Calculated properties

(0 0 1)-oriented Ti3PtGa2 surface (P4/mmm, no. 123), top layer Ga, then Ti and Ga / DFT-r2SCAN / work function 4.1 eV
(0 0 1)-oriented SrNbO3 surface (Pnma, no. 62), top layer 2 O, then O / DFT-r2SCAN / work function 2.8 eV